DFT results

Formula; System; Method; Remark; Net Bader charge on the cluster [e]
a 3-atom Co cluster on bare InP(110); lowest form found, including any reaction with the surface; r2SCAN+rVV10; "may include a change of the surface itself; an atom lies within the surface; it reacts with the surface, and a lower structure may well be missing"; 0.98